Simulation summary

Compound	Space group	System	Theory	Remark	Computed VBM–CBM gap [eV]
HfGeSi2O8	Imm2, orthorhombic	-	DFT (PBE)	-	2.34
YScAlN3	I4mm, tetragonal	-	optB86b-vdW	-	0.36
SbAl2P3	P3m1	-	r2SCAN meta-GGA	-	0.00
BiSbSeTe2	R3m	+3.6% biaxial strain in the (0001) plane, other dimensions held	PBE0@PBE	doubtful: the step to a band edge, which was taken from another method's bands, may not hold here	0.24
Sc3GaO6	R3, rhombohedral	+3% biaxial strain parallel to (11-20)	PBEsol0	-	6.52
ScBN2	Cm	on the lattice of AlBN2	HSE06 hybrid DFT	-	0.00
PtSSe	P3m1, trigonal	P3m1 ordering, 25% unlike pairs	HSE06@PBE	doubtful: the step to a band edge, which was taken from another method's bands, may not hold here	0.41
Ge3SiO8	P2/m, monoclinic	+2% biaxial strain parallel to (100)	DFT (PBE)	-	1.48
LaPrV2O6	P4/mmm, tetragonal	-	r2SCAN meta-GGA	-	0.00
ZrS2	-	two-dimensional crystal	HSE06@PBE	-	2.10
NbSn3S8	-	sheet, +0.5% biaxial strain in its plane	DFT (PBE)	-	0.00
Na3Li2Cl5	C2/m, monoclinic	-	DFT (PBEsol)	-	5.13